First-principles data

| compound | space group | method | magnetization [T] |
|---|---|---|---|
| K4CeY3S8 | R-3m | r2SCAN+rVV10 | 0.028 |
| Li2Ni3AsO8 | R-3 | r2SCAN+U | 0.26 |
| Ba2Ag2US5 | C2/m | r2SCAN+rVV10 | 0.093 |
| Eu5(BO3)3F | Pnma | r2SCAN meta-GGA | 1.66 |